## AgMnVF6 [C2, no. 5]
DFT-r2SCAN results
calculated gap between filled and empty bands at the mesh's k-points, which can be wider than the band gap (0 if under 0.1 eV): 0.00 eV